Crystal; System; Method; Remark; Result
Sn-doped tetragonal ZrO2 (P42/nmc) with 3.12% of the cation sites substituted; stress-free, Zr31SnO64 SQS supercell, one configuration; r2SCAN; not checked against measurements; calculated energy gap (counting any defect levels) 4.64 eV
vacancy-compensated Ba-doped Pca2₁ HfO2, Ba on 3.12% of cation sites and vacancies on 1.56% of O sites; (111)-oriented film at -2% biaxial strain, single Hf31BaO63 special quasirandom structure, lowest unconstrained polarization-switching path found for 32 formula units; HSE06 on r2SCAN+rVV10 geometries; -; calculated energy gap (at the transition state) 5.60 eV